{"formula": "SrGa8", "sg": "I4/mmm", "case": "wavelength: 800, thickness: 10", "xc": "PBEsol, for the best-conducting or the mean polarisation", "energy of the first plasmon for the polarisation of highest conductivity or averaged over polarisations [eV]": 13.19}
{"formula": "Ti2Ag2Al", "sg": "I4/mmm", "case": "wavelength: 300, thickness: 10", "xc": "PBEsol, for the best-conducting or the mean polarisation", "remark": "above a zero of ε1 at 0.73 eV that is too damped to count", "energy of the first plasmon for the polarisation of highest conductivity or averaged over polarisations [eV]": 11.95}
{"formula": "Li3Sn", "sg": "P63/mmc", "xc": "r²SCAN, for the best-conducting or the mean polarisation", "remark": "above a zero of ε1 at 2.06 eV that is too damped to count", "energy of the first plasmon for the polarisation of highest conductivity or averaged over polarisations [eV]": 11.67}
{"formula": "Y3Ni", "sg": "Cmcm", "xc": "r²SCAN, for the best-conducting or the mean polarisation", "remark": "above a zero of ε1 at 0.72 eV that is too damped to count", "energy of the first plasmon for the polarisation of highest conductivity or averaged over polarisations [eV]": 12.26}
{"formula": "SrGa3", "sg": "I4_1/amd", "case": "wavelength: 633, thickness: 10", "xc": "r²SCAN+rVV10, for the best-conducting or the mean polarisation", "energy of the first plasmon for the polarisation of highest conductivity or averaged over polarisations [eV]": 13.01}
{"formula": "C16 Zr2Ni", "xc": "r²SCAN, for the best-conducting or the mean polarisation", "energy of the first plasmon for the polarisation of highest conductivity or averaged over polarisations [eV]": 16.88}
{"formula": "BaNbS3", "sg": "P6_3/mmc", "xc": "r²SCAN+rVV10, for the best-conducting or the mean polarisation", "energy of the first plasmon for the polarisation of highest conductivity or averaged over polarisations [eV]": 1.27}
{"formula": "Na4In2H", "sg": "Cmmm", "xc": "r²SCAN+rVV10, for the best-conducting or the mean polarisation", "remark": "above a zero of ε1 at 0.61 eV that is too damped to count", "energy of the first plasmon for the polarisation of highest conductivity or averaged over polarisations [eV]": 9.83}
{"formula": "Ca5Pb3", "sg": "P6_3/mcm", "xc": "r²SCAN, for the best-conducting or the mean polarisation", "remark": "above a zero of ε1 at 0.99 eV that is too damped to count", "energy of the first plasmon for the polarisation of highest conductivity or averaged over polarisations [eV]": 10.73}
{"formula": "Sr2Mg3Hg", "sg": "R-3m", "xc": "r²SCAN, for the best-conducting or the mean polarisation", "energy of the first plasmon for the polarisation of highest conductivity or averaged over polarisations [eV]": 9.81}
{"formula": "Li2HgZn", "sg": "Fm-3m", "xc": "r²SCAN+rVV10, for the best-conducting or the mean polarisation", "energy of the first plasmon for the polarisation of highest conductivity or averaged over polarisations [eV]": 6.75}
{"formula": "LiMgIn2", "sg": "I4/mmm", "xc": "r²SCAN, for the best-conducting or the mean polarisation", "energy of the first plasmon for the polarisation of highest conductivity or averaged over polarisations [eV]": 11.73}
{"formula": "Mg4Pt5ZnGe5", "sg": "I-4", "case": "wavelength: 633, thickness: 10", "xc": "PBEsol, for the best-conducting or the mean polarisation", "remark": "above a zero of ε1 at 2.66 eV that is too damped to count", "energy of the first plasmon for the polarisation of highest conductivity or averaged over polarisations [eV]": 16.50}
{"formula": "BaPb3Bi4", "sg": "P4/mmm", "xc": "r²SCAN+rVV10, for the best-conducting or the mean polarisation", "energy of the first plasmon for the polarisation of highest conductivity or averaged over polarisations [eV]": 11.78}
{"formula": "RaAc2Te3S3", "sg": "Pmmn", "xc": "r²SCAN+rVV10, for the best-conducting or the mean polarisation", "energy of the first plasmon for the polarisation of highest conductivity or averaged over polarisations [eV]": 2.63}
{"formula": "YCo2Si2", "sg": "I4/mmm", "xc": "r²SCAN, for the best-conducting or the mean polarisation", "remark": "above a zero of ε1 at 1.96 eV that is too damped to count", "energy of the first plasmon for the polarisation of highest conductivity or averaged over polarisations [eV]": 17.42}
{"formula": "Li15Cu8Si6", "sg": "P-3", "case": "wavelength: 633, thickness: 10", "xc": "r²SCAN, for the best-conducting or the mean polarisation", "remark": "above a zero of ε1 at 2.75 eV that is too damped to count", "energy of the first plasmon for the polarisation of highest conductivity or averaged over polarisations [eV]": 13.95}
{"formula": "BaPtBi", "sg": "P2_13", "case": "wavelength: 633, thickness: 10", "xc": "PBEsol, for the best-conducting or the mean polarisation", "energy of the first plasmon for the polarisation of highest conductivity or averaged over polarisations [eV]": 10.53}
{"formula": "LiCa2CuSb4", "sg": "P-4m2", "case": "wavelength: 633, thickness: 10", "xc": "PBEsol, for the best-conducting or the mean polarisation", "energy of the first plasmon for the polarisation of highest conductivity or averaged over polarisations [eV]": 2.49}
{"formula": "Sc2AlSi2", "sg": "Immm", "case": "wavelength: 633, thickness: 10", "xc": "PBEsol, for the best-conducting or the mean polarisation", "energy of the first plasmon for the polarisation of highest conductivity or averaged over polarisations [eV]": 15.69}
{"formula": "rock-salt ScSb", "sg": "Fm-3m", "xc": "r²SCAN, for the best-conducting or the mean polarisation", "remark": "above a zero of ε1 at 0.58 eV that is too damped to count", "energy of the first plasmon for the polarisation of highest conductivity or averaged over polarisations [eV]": 6.99}
{"formula": "NaSrHg2", "sg": "P4/nmm", "xc": "r²SCAN, for the best-conducting or the mean polarisation", "energy of the first plasmon for the polarisation of highest conductivity or averaged over polarisations [eV]": 6.78}
{"formula": "CaPd2Sn", "sg": "Fm-3m", "xc": "r²SCAN, for the best-conducting or the mean polarisation", "energy of the first plasmon for the polarisation of highest conductivity or averaged over polarisations [eV]": 12.36}
{"formula": "NaSrBiI2", "sg": "I4/mmm", "xc": "r²SCAN, for the best-conducting or the mean polarisation", "energy of the first plasmon for the polarisation of highest conductivity or averaged over polarisations [eV]": 2.16}
{"formula": "CsHg2", "sg": "Imma", "xc": "r²SCAN+rVV10, for the best-conducting or the mean polarisation", "energy of the first plasmon for the polarisation of highest conductivity or averaged over polarisations [eV]": 6.26}
{"formula": "PdAs2", "sg": "Pa-3", "xc": "r²SCAN, for the best-conducting or the mean polarisation", "remark": "above a zero of ε1 at 0.29 eV that is too damped to count", "energy of the first plasmon for the polarisation of highest conductivity or averaged over polarisations [eV]": 20.06}
{"formula": "Ga4Al6Sn", "sg": "Immm", "case": "wavelength: 633, thickness: 10", "xc": "r²SCAN, for the best-conducting or the mean polarisation", "energy of the first plasmon for the polarisation of highest conductivity or averaged over polarisations [eV]": 15.05}
{"formula": "SrTl3", "sg": "Pm-3m", "case": "wavelength: 532, thickness: 10", "xc": "PBEsol, for the best-conducting or the mean polarisation", "energy of the first plasmon for the polarisation of highest conductivity or averaged over polarisations [eV]": 9.64}
{"formula": "PdAuAl4", "sg": "P4/mmm", "xc": "r²SCAN, for the best-conducting or the mean polarisation", "energy of the first plasmon for the polarisation of highest conductivity or averaged over polarisations [eV]": 2.54}
{"formula": "Mg2Ga2Al", "sg": "P4/mbm", "case": "wavelength: 250, thickness: 10", "xc": "PBEsol, for the best-conducting or the mean polarisation", "energy of the first plasmon for the polarisation of highest conductivity or averaged over polarisations [eV]": 13.31}
{"formula": "Heusler Pd2ZrAl", "sg": "Fm-3m", "xc": "r²SCAN, for the best-conducting or the mean polarisation", "energy of the first plasmon for the polarisation of highest conductivity or averaged over polarisations [eV]": 14.91}
{"formula": "ThCr2B6", "sg": "Immm", "xc": "r²SCAN, for the best-conducting or the mean polarisation", "remark": "above a zero of ε1 at 1.53 eV that is too damped to count", "energy of the first plasmon for the polarisation of highest conductivity or averaged over polarisations [eV]": 10.47}